Q: What does rev-vdW-DF2//r²SCAN+rVV10 give for the reaction H* + H* → H2(g) (recombinative desorption) at two neighbouring top atoms (N-H and N-H) on InN(000-1) surface with hydrogen adatoms (3/4 ML H, 1.30 nm² supercell) (remark: r2SCAN+rVV10 missed its lab check on barriers; a spin crossing wasn't calculated; its electronic state is in doubt)?
A: The barrier for the back reaction of the adsorbed products is 0.17 eV.

Task: estimate the r2SCAN result for near-interfacial V_O in an amorphous Hf₀.₅Zr₀.₅O₂/SiO₂ bilayer, both layers amorphous (5.4 Å into the amorphous SiO2 from interface 1, total charge 0, reaction: Si-Si + H2 → Si-H + H-Si) (remark: one path at one site in one model; the products have a lower arrangement; not checked against measurements).
Answer: activation energy for the reverse reaction, Ea,r 1.74 eV and ΔE_rxn 1.55 eV

Q: What does RPBE//r²SCAN+rVV10 give for the reaction Sb(CH3)3(g) → Sb(CH3)2* + CH3* (dissociative adsorption) at the two atoms of one dimer (bare As and bare As) on clean GaAs(001)-c(4×4)β surface (for the centre dimer of a block in a cell of 1.28 nm²) (remark: r2SCAN+rVV10 missed its lab check on barriers; one fragment hasn't reached its own site; other bonds change too)?
A: The backward reaction barrier is 1.12 eV.

Q: What does HSE06-D3(BJ)//r²SCAN+rVV10 give for the etch step *Al + *NH + HF(g) + HF(g) → *Al-F + *NH-H + HF(g) (HF splitting its H-F bond over Al and NH, with a second HF as the proton's relay) on AlN(10-10), with one NH2 on each top Al and one H on each top N (0.93 nm² cell) (remark: not checked against measurements; a higher saddle may lie on the way; other bonds change too; the saddle covers only a later part of the step; the saddle covers only part of the step)?
A: The transition-state energy relative to the adsorbed products is 0.05 eV.

Q: What does r²SCAN+rVV10 give for the reaction AsH2C(CH3)3(g) → AsHC(CH3)3* + H* (dissociative adsorption) at the two atoms of one dimer (bare As and bare As) on clean AlAs(001)-c(4×4)β surface (for the centre dimer of a block in a cell of 1.28 nm²) (remark: this method missed its lab check on barriers; other bonds change too)?
A: The backward reaction barrier is 0.50 eV.

Task: estimate the HSE06-D3(BJ)//r²SCAN+rVV10 result for the reaction O-Ga(NMe2)2* + NH3 → O-Ga(NH2)(NMe2)* + HNMe2 (co-reactant's ligand exchange; following O-H* + Ga(NMe2)3 → O-Ga(NMe2)2* + HNMe2; the grafted Ga is bonded to one O and one OH of the surface) on (101)-oriented alpha-cristobalite SiO₂ with a silanol number of 4.9 OH/nm2 (all single silanols) (1.63 nm² surface cell) (remark: r2SCAN+rVV10 missed its lab check on barriers; a barrierless path may exist; a higher saddle may lie on the way; the saddle covers only a later part of the step; the saddle covers only part of the step).
Answer: transition-state energy relative to the adsorbed products 0.19 eV

Q: What does HSE06-D3(BJ)//r²SCAN+rVV10 give for the etch step *GaCl + *N + HF(g) + HF(g) → *GaCl-F + *N-H + HF(g), where F is shared with Ga and Ga (HF splitting its H-F bond over GaCl and N, with a second HF as the proton's relay) on GaN(0001) with three Cl for every four top Ga atoms (four-coordinate nitrogen site, initial bond distances to gallium 1.93, 1.94, 1.95 and 1.98 Å, 1.05 nm² cell) (remark: not checked against measurements; a higher saddle may lie on the way; other bonds change too; the polar slab has an unscreened field; the product isn't quite the equation's; the saddle covers only a later part of the step; the saddle covers only part of the step)?
A: The reverse barrier from an intermediate is 0.77 eV.

Q: What does rev-vdW-DF2//r²SCAN+rVV10 give for the reaction RuO4 → RuO3* + O* (dissociative adsorption) on uncovered TiN(100) surface (surface cell area 1.16 nm²) (remark: r2SCAN+rVV10 missed its lab check on barriers; a higher saddle may lie on the way; other bonds change too; the saddle covers only a later part of the step; the saddle covers only part of the step)?
A: The backward reaction barrier is 0.77 eV.

Task: estimate the HSE06 result for an O vacancy near the interface of SiO₂ on Si₀.₇₅Ge₀.₂₅(001) strained to Si (5.7 Å into the amorphous SiO2 from interface 1, total charge +1, reaction: Si-H-Si → Si-Si + H on a nearby anion) (remark: one path at one site in one model; the products have a lower arrangement; not checked against measurements).
Answer: activation energy for the reverse reaction, Ea,r 1.51 eV and ΔE_rxn 0.95 eV

Task: estimate the RPBE result for a Si dangling bond (backed by two C and one O) near the interface of SiO2 on 3C-SiC(001) (0.8 Å into the 3C-SiC from interface 1, total charge 0, reaction: Si• + H2O → Si-OH + H) (remark: one path at one site in one model; the bonds that change differ from those named; a higher saddle may be missing; more than one step, with one saddle converged; the products have a lower arrangement; not checked against measurements).
Answer: activation energy for the reverse reaction, Ea,r 0.40 eV

Task: estimate the r²SCAN+rVV10 result for the reaction O-H* + ZrCp(NMe2)3 → O-Zr(C5H5)(NMe2)2* + HNMe2 (first ligand exchange) on wurtzite ZnO(10-10), hydroxylated with 3.0 nm⁻² terminal OH, 3.0 nm⁻² bridging OH and 3.0 nm⁻² H₂O (surface cell area 1.34 nm²) (remark: this method missed its lab check on barriers; a higher saddle may lie on the way; the saddle covers only a later part of the step; the saddle covers only part of the step; the saddle may be that of another motion).
Answer: barrier for the back reaction of the adsorbed products 0.82 eV

Q: What does RPBE//r²SCAN+rVV10 give for the etch step *SbH2 + *SbH → *Sb + SbH3(g) (SbH3 forming from SbH2 and a neighbouring SbH; once the site has reacted with 3 HCl) on bare GaSb(110) (1.58 nm² cell) (remark: not checked against measurements; other bonds change too; the initial surface may have a lower form; the path doesn't form the gaseous product)?
A: The transition-state energy relative to the adsorbed products is 0.43 eV.

Q: What does RPBE//r²SCAN+rVV10 give for the etch step *WO + *O → WO2(g) (the W is an adatom, and takes O from the terrace) on W(110) with a terrace O coverage of 3.5 nm⁻² (surface unit cell of 1.13 nm²) (remark: not checked against measurements)?
A: The ETS − E_products(ads) is 0.34 eV.

Q: What does r²SCAN+rVV10 give for the etch step *RuO2F + *F → RuO2F2(g) (the Ru is an adatom, and takes F from the terrace) on Ru(10-10) with 1.1 F per nm² on its terrace (0.92 nm² cell) (remark: not checked against measurements; a higher saddle may lie on the way; its electronic state is in doubt; r2SCAN+rVV10's magnetism here may be an artefact)?
A: The ETS − E_products(ads) is 0.25 eV.

Q: What does ωB97M-V//r²SCAN+rVV10 give for the reaction PH3(g) + Cl* → PH2* + HCl(g) (exchange with a surface group; the two bonds swap partners) at a surface Si atom on Cl-covered Si(001)-2×1 (surface cell area 2.36 nm²) (remark: not checked against measurements)?
A: The barrier of the reverse reaction, largest rise from a local minimum to a saddle point is 0.27 eV.

Task: estimate the HSE06 result for a near-interface Si dangling bond with three Si back-bonds at HfO₂/Si(001) (0.7 Å into the Si from interface 2, the lower (001) face of Si against HfO2, total charge 0, reaction: Si-Cl + H2O → Si-OH + HCl) (remark: one path at one site in one model; an end point may not be fully relaxed; the path dips below its end; not checked against measurements).
Answer: activation energy for the reverse reaction, Ea,r 1.21 eV and ΔE_rxn -0.28 eV

Q: What does HSE06-D3(BJ)//r²SCAN+rVV10 give for the reaction Ge2H6(g) + Cl* → GeH3* + GeH3Cl(g) (exchange with a surface group; the two bonds swap partners) at a surface Ge atom on Cl-covered Ge(001)-2×1 (surface cell area 2.56 nm²) (remark: not checked against measurements; a higher saddle may lie on the way; the saddle covers only a later part of the step; the saddle covers only part of the step)?
A: The barrier for the back reaction of the adsorbed products is 2.29 eV.

Q: What does RPBE give for a Si dangling bond (backed by two Si and one O) near the interface of HfSiO4 on Si(001) (0.7 Å into the Si from interface 1, the upper (001) face of Si against HfSiO4, total charge 0, reaction: Si-H → H in one of that atom's back bonds) (remark: one path at one site in one model; the end is hardly a minimum; the same calculation in HSE06 missed its lab check)?
A: The activation energy for the reverse reaction, Ea,r is 0.00 eV and the ΔE_rxn is 1.85 eV.

Q: What does r²SCAN+rVV10 give for the ligand transfer O* + COF2 → O-COF* + F*, which hands F to a top Al atom (originally bonded to 3 O) on clean α-Al₂O₃(0001) (surface unit cell of 1.37 nm²) (remark: not checked against measurements; a barrierless path may exist; a higher saddle may lie on the way; the saddle covers only a later part of the step; the saddle covers only part of the step)?
A: The backward reaction barrier is 1.21 eV.

Task: estimate the RPBE//r²SCAN+rVV10 result for the etch step (*N)3Si(NH2) + HCl(g) → (*N)2SiCl(NH2) + *NH (HCl breaking the Si-N back bond) on amorphous Si3N4 with 4.3 NH2 and 4.3 NH per nm² (four-coordinate silicon site, initial bond distances to nitrogen 1.73, 1.73, 1.79 and 1.79 Å, 1.16 nm² cell) (remark: r2SCAN+rVV10 missed its lab check on barriers; a higher saddle may lie on the way; its edge-sharing tetrahedra may be unusually reactive; one patch of a glass that a learned potential made; one site of one small amorphous model; the saddle covers only a later part of the step; the saddle covers only part of the step; the surface is metastable, as it has a lower form).
Answer: backward reaction barrier -0.01 eV

Q: What does HISS give for an intact Si–Si bond near the interface between SiO₂ and relaxed Si₀.₂₅Ge₀.₇₅(001) (0.7 Å into the Si0.25Ge0.75 from interface 2, total charge 0, reaction: Si-Si + NH3 → Si-NH2 + H-Si) (remark: one path at one site in one model; an end point may not be fully relaxed; more than one step, with one saddle converged; not checked against measurements)?
A: The activation energy for the reverse reaction, Ea,r is 2.38 eV.

Task: estimate the RPBE result for a Ge dangling bond with mixed back-bonding (two Si, one Ge) near SiO₂-covered relaxed Si₀.₅Ge₀.₅(001) (0.5 Å into the Si0.5Ge0.5 from interface 2, total charge 0, reaction: Ge-H + HCl → Ge-Cl + H2) (remark: one path at one site in one model; not checked against measurements).
Answer: activation energy for the reverse reaction, Ea,r 1.07 eV

Task: estimate the HSE06-D3(BJ)//r²SCAN+rVV10 result for the etch step (*Si)Ge(OH)3 + H2O(g) + H2O(g) → *SiH + Ge(OH)4(g) + H2O(g) (H2O breaking the last Ge-Si back bond, with a second H2O as the proton's relay; once the site has reacted with 2 H2O) on Si₀.₅Ge₀.₅(100)-(2×1):H (one H per dimer atom) (Ge site with initial Ge-O bond lengths of 1.78, 1.79 and 1.80 Å and Ge-Si of 2.40 Å, cleavage of the 2.40 Å bond, 1.22 nm² surface cell) (remark: r2SCAN+rVV10 missed its lab check on barriers; may include the relief of strain in an etched pit; one random arrangement of the alloy; the relay never takes the proton).
Answer: transition-state energy relative to the adsorbed products 1.89 eV

Task: estimate the RPBE result for V_O near the interface of orthorhombic Hf₀.₅Zr₀.₅O₂ with its (100) face on amorphous Al₂O₃ (1.3 Å into the amorphous Al2O3 from interface 1, total charge 0, reaction: the O vacancy + H2 → 2 H on its cations) (remark: one path at one site in one model; the H2 is bound to the site; not checked against measurements).
Answer: activation energy for the reverse reaction, Ea,r 2.04 eV

Q: What does HSE06 give for a regular N atom near the interface of Si3N4 on Si(001) (0.1 Å into the Si from interface 1, total charge +1, reaction: H in a bond of the channel → H on the interface's N) (remark: one path at one site in one model; the products have a lower arrangement; not checked against measurements)?
A: The activation energy for the reverse reaction, Ea,r is 1.30 eV and the ΔE_rxn is -0.18 eV.

Task: estimate the LC-ωPBE result for the •Ga≡N3 defect near the HfO₂/GaN(0001) interface (0.7 Å into the GaN from interface 1, the Ga face, (0001), of GaN against HfO2, total charge 0, reaction: Ga• + NH3 → Ga-NH2 + H) (remark: one path at one site in one model; the released atom ends up bonded, not free; the path may cross electronic states; an end point may not be fully relaxed; may include a change elsewhere in the stack; more than one step, with one saddle converged; the products have a lower arrangement; the end differs between HSE06 and r2SCAN; not checked against measurements).
Answer: activation energy for the reverse reaction, Ea,r 0.99 eV

Q: What does HISS give for an N vacancy near the interface of SiO₂ deposited on the polar faces of Al₀.₂₅Ga₀.₇₅N (5.9 Å into the Al0.25Ga0.75N from interface 2, the N face, (000-1), of Al0.25Ga0.75N against SiO2, total charge +1, reaction: the N vacancy + H2 → 2 H on its cations) (remark: one path at one site in one model; the H2 is bound to the site; not checked against measurements)?
A: The activation energy for the reverse reaction, Ea,r is 2.46 eV.

Q: What does ωB97M-V//r²SCAN+rVV10 give for the etch step Br2(g) → Br (on 1 Hf and 1 O) + Br (on 2 Hf), with the surface's Hf-O formed, and Hf-O parted (Br2 breaking its Br-Br bond) on bare monoclinic HfO2(001) (1.06 nm² cell) (remark: not checked against measurements; a higher saddle may lie on the way; the saddle covers only a later part of the step; the saddle covers only part of the step; the surface is metastable, as it has a lower form)?
A: The backward reaction barrier is 0.47 eV.

Q: What does HSE06-D3(BJ)//r²SCAN+rVV10 give for the etch step *Zr + *OH + HF(g) + HF(g) → *Zr-F + HF(g) + H2O(g) (HF turning OH into H2O, with a second HF as the proton's relay) on hydroxylated monoclinic ZrO2(-111), with 2.3 terminal OH, 2.3 bridging OH and 2.3 H2O per nm² (1.33 nm² cell) (remark: not checked against measurements; a higher saddle may lie on the way; a lower path may exist; the product is barely a minimum; the saddle covers only a later part of the step; the saddle covers only part of the step)?
A: The transition-state energy relative to the adsorbed products is 0.00 eV.

Q: What does HSE06-D3(BJ)//r²SCAN+rVV10 give for the reaction SiH4(g) → SiH3* + H* (dissociative adsorption; SiH3 goes to the Ge atom and H to the B atom) at the two atoms of one dimer (bare Ge and bare B) on adsorbate-free Ge(001)-(2×1) (surface cell area 2.56 nm²) (remark: r2SCAN+rVV10 missed its lab check on barriers; a higher saddle may lie on the way; the saddle covers only a later part of the step; the saddle covers only part of the step)?
A: The backward reaction barrier is 1.22 eV.

Q: What does r2SCAN give for a regular O atom near the interface of amorphous Al2O3 on amorphous In3GaZn2O8 (3.9 Å into the amorphous In3GaZn2O8 from interface 1, total charge +1, reaction: O-H → H on another O, sought towards the channel's middle) (remark: one path at one site in one model; may include a change elsewhere in the stack; the products have a lower arrangement; HSE06 and r2SCAN have different tops; not checked against measurements)?
A: The activation energy for the reverse reaction, Ea,r is 0.30 eV.

Q: What does rev-vdW-DF2//r²SCAN+rVV10 give for the reaction CCTBA → CO* + C11H10Co2O5* (dissociative adsorption) on Rh(111) clean surface (surface cell area 0.99 nm²) (remark: r2SCAN+rVV10 missed its lab check on barriers; its electronic state is in doubt; other bonds change too; r2SCAN+rVV10's magnetism here may be an artefact)?
A: The backward reaction barrier is 1.88 eV.